First-principles data

rhombohedral KNa₂YCl₆ (R3, rhombohedral); DFT-r2SCAN; formation energy: -2.36 eV per atom
rhombohedral Al₅P₂As₂Sb (R3m, rhombohedral), at 6 gigapascals; PBE0; calculated band gap: 1.31 eV